{"formula": "Ni5AsSe2", "sg": "#139", "xc": "r2SCAN+rVV10", "shear elastic modulus [GPa]": 30.2, "Young's modulus [GPa]": 76.7, "Poisson's ratio (μ)": 0.27, "density ρ [g/cc]": 7.59, "bulk modulus −V(∂P/∂V) [GPa]": 53.6, "universal anisotropy index (5G_V/G_R + K_V/K_R − 6)": 1.4}
{"formula": "Co9WTa2", "sg": "#123", "xc": "DFT-r2SCAN", "mean atomic volume [Å³/atom]": 11.7}